Computed values

Q: What does rev-vdW-DF2//r2SCAN+rVV10 give for the reaction H* + H* → H2(g) (recombinative desorption) at the two atoms of one dimer (Ge-H and Ge-H) on otherwise clean pseudomorphic Ge₀.₈₇₅Sn₀.₁₂₅(001)-2×1 on Ge (−1.9% in-plane strain) (2.56 nm² cell) (remark: not checked against measurements; one random arrangement of the alloy; other bonds change too; the surface rearranged as it relaxed)?
A: The reaction energy with products at infinite separation is 0.77 eV, the energy of reaction to the adsorbed products (desorption not included) is 0.72 eV and the product desorption energy is 0.05 eV.

Q: What does DFT-PBEsol give for the band of the bend of SiH bonded to Ge and two Si (the lower in wavenumber of 2 such; one mode per cell) at the reacting site before the step H* + Cl* → HCl(g) (at the two atoms of one dimer (Si-H and Ge-Cl)) on otherwise clean Si(001)-2×1 (2.4 nm² cell) (remark: not checked against measurements; rough, from few k-points)?
A: The infrared intensity per cell, sum of the two in-plane polarizations is 87 km/mol.